Computed values

crystal; space group; theory; ΔHf [eV atom⁻¹]; observed
BaTe2F10; C2/c, No. 15; r2SCAN+rVV10; -2.82; -
olivine-type BeAl2O4; -; DFT (r2SCAN); -3.24; formation enthalpy -2301.2 kJ/mol (orthorhombic, 298 K)